Calculated properties

* BaTa2S4 in P212121: the Wannier-Mott model (on r2SCAN's masses and permittivity) radius of the exciton by the Wannier-Mott model 20.3 Å, binding energy of the exciton by the Wannier-Mott model 0.033 eV
* BaSb2Se2S2 in P-1, triclinic: r²SCAN magnetic moment 0.00 μB per atom
* MgTaO(PO4)F2 in Cmce, orthorhombic: r²SCAN volume 12.6 Å³ per atom
* molybdenum diselenide in P6_3/mmc, hexagonal: phonons at Γ and the response to a field (r2SCAN+rVV10) static permittivity, as AMSET was given it 13.2, polar phonon's effective energy 38 meV